We ran DD-PBE0 on HSE06 geometries on a nearest-neighbor Li_Zn–Li_Zn pair in ZnO (charge -1, spin 1/2, about C1 symmetry, nucleus: Zn with 4 O at 1.95 to 1.98 Å, 1.98 Å from the atom with the most spin) and found that its C_Q(⁶⁷Zn) is 11.3 MHz and its site spin magnetisation (Voronoi-cell integration) is 0.007 electrons.